First-principles data

the AuMn<sub>2</sub> (001) surface [#139] (a half-occupied layer of Au termination above Mn) was studied in DFT (r2SCAN), where its specific surface energy equals 1.93 J/m2.